Computed values

amorphous InGaZnO4 cooled from the melt at 270 K/ps, O atom (bonded to 1 Ga and 2 Zn; 2.48 Å from the defect) at interstitial H (charge +1; as a hydroxyl; nearest metals Ga at 2.4 Å, In at 2.6 Å, In at 2.8 Å, Zn at 2.9 Å and Ga at 3.1 Å); HSE06 on r2SCAN geometries (remark: such values missed their lab check; a learned potential made the glass); ¹⁷O quadrupole coupling C_Q (eQV_zz/h) 4.82 MHz